Simulation summary

Calculations on the transition state in the aqueous cleavage of the Ti-O bond of Ti(OH)3-OTi(OH)3 (a cluster model of TiO2) by water (6 further explicit waters, in pure water, hydrolysis; at this point: Ti-O breaks) with ωB97M-V/SMD//B3LYP-D4 yield a Wiberg bond index of the Ti–O bond to the leaving group of 0.04, an IAO atomic charge at the Ti centre of 1.39 e and an IAO partial charge of the leaving oxygen atom of -0.69 e.
With ωB97M-V/SMD//B3LYP-D4, we obtain for the first intermediate in the aqueous cleavage of the Ti-O bond of Ti(OH)F2-OTi(OH)3 (a cluster model of TiO2) by H2O2 (keeping its O-O bond) (3 further explicit waters, etchant at 1 mol/L, a path on which the metal first binds the new group; at this point: with the bond whole and a new group other than water on the metal) a Wiberg bond index of the Ti–O bond to the leaving group of 1.31, an IAO atomic charge at the Ti centre of 1.53 e and an IAO partial charge of the leaving oxygen atom of -0.70 e.
With ωB97M-V/SMD//B3LYP-D4, we obtain for TS1 (TiF₃-OTi(OH)₃ + HCl, Ti–O cleavage, TiO₂ cluster model, aq.) (3 further explicit waters, etchant at 1 mol/L, its parts already together, a path on which the metal first binds the new group; at this point: Ti-Cl forms) a Wiberg bond index of the Ti–O bond to the leaving group of 0.93 and a WBI of the forming Ti–Cl bond of 0.15.